Calculated properties

Formula; Symmetry; Case; experiment; Method; Remark; Result
C6H7NO3; P21/m; at 3 GPa; -; HSE06+D3(BJ); doubtful; hole mass (harmonic mean over directions) 1.863 m_e
monoclinic ZnN₆; No. 5; (001) biaxial strain, ε = -1%; -; optPBE-vdW; -; hole mass (harmonic mean over directions) 1.896 m_e
tetragonal SnCs₂Cl₃Br; No. 107; -; -; r²SCAN; -; hole mass (harmonic mean over directions) 0.226 m_e
C18H8B2N4O4; P-1; at 2 GPa; -; EV93; doubtful; hole mass (harmonic mean over directions) 0.993 m_e
tetragonal SnPb₃Se₂Te₂; No. 99; -; -; MS0; -; hole mass (harmonic mean over directions) 0.119 m_e
ZrPtS4; P2/m; -0.5% uniaxial strain along [001]; -; rSCAN; -; hole mass (harmonic mean over directions) 0.630 m_e
ramsdellite TiO₂; No. 62; +3% uniaxial deformation along [010], cell otherwise fixed; unstrained TiO2 (anatase, I41/amd): hole mass 0.8 m_e (298 K); r²SCAN; -; "hole mass (harmonic mean over directions) 1.628 m_e; energy relative to the unstrained cell 11.10 meV/atom; uniaxial stress, positive in tension 10.07 GPa"
tetragonal CaSiN₂; No. 122; -; -; r²SCAN; -; hole mass (harmonic mean over directions) 1.313 m_e